First-principles data

crystal & symmetry & system & functional & result \\
\hline
Pb2SeBr2(0001) slab & #164 & - & r2SCAN+rVV10 & IP 6.52 eV \\
Ti7Sn3O20 & Cmmm & Al on Ti's site & derived from HSE06, and from the study of a defect (r2SCAN, against HSE06's band edges, with one trapped carrier's self-interaction removed) & energy separation between the dopant's acceptor level and the closer band edge 0.36 eV \\
Zr5Hg2In(001) slab & #139 & - & DFT-r2SCAN & specific surface energy 1.46 J/m^2 \\
YCu6O8(110) slab & #225 & slab: large & DFT-r2SCAN & E_ads(O) from r2SCAN 2.74 eV; r2SCAN-calculated adsorption energy E_ads for OH 0.64 eV; E_ads(O) − E_ads(OH) (r²SCAN) 2.10 eV \\